Calculated properties

According to r2SCAN, hexagonal InN (indium(III) nitride) in #186 (wurtzite, (0001)[2-1-10] shear, all other stress components relaxed) has a linear-elastic shear modulus of 51 GPa.
According to r2SCAN, cubic RuSi (ruthenium monosilicide) in #221 (fully relaxed (001)[100] shear deformation) has a linear-elastic shear modulus of 75 GPa.
At the r2SCAN level, hexagonal IrAl3 in #194 (Na3As structure, sheared on the (0001) plane in the [-12-10] direction, all other stresses zero) shows a linear-elastic shear modulus of 59 GPa.
At the r2SCAN level, cubic InAs (indium(III) arsenide) in #216 (fully relaxed (110)[1-10] shear deformation) shows a linear-elastic shear modulus of 18.7 GPa.
At the r2SCAN level, cubic Al3Sc (scandium trialuminide) in #221 (L1₂, sheared along [100] on (001), normal and other shear stresses relaxed) shows a linear-elastic shear modulus of 87 GPa.
According to PBEsol, cubic Fe (elemental iron) in #229 (fully relaxed (123)[11-1] shear deformation) has a linear-elastic shear modulus of 90 GPa.
At the r2SCAN level, CdTe in F-43m (in shear on (111) along [-1-12], other stresses relaxed) shows a linear-elastic shear modulus of 10.5 GPa.
At the r2SCAN level, cubic TaC (tantalum monocarbide) in #225 (fully relaxed (111)[11-2] shear deformation) shows a linear-elastic shear modulus of 268 GPa.